First-principles data

free pair of neutral germanium and gold atoms, lowest electronic state found, relative to the separate atoms by scalar-relativistic ωB97M-V (remark: not checked against measurements) => E_int at R = 0.35 Å 8715.8 eV, E_int at R = 0.4 Å 5976.4 eV, E_int at R = 0.45 Å 4222.5 eV, E_int at R = 0.5 Å 3024.0 eV, E_int at R = 0.6 Å 1585.3 eV, E_int at R = 0.7 Å 887.2 eV